{"compound": "orthorhombic Ga5In3P8", "space_group": "Fmm2", "method": "MACE-MPA-0 (machine-learned potential)", "ΔHf [eV per atom]": -0.34}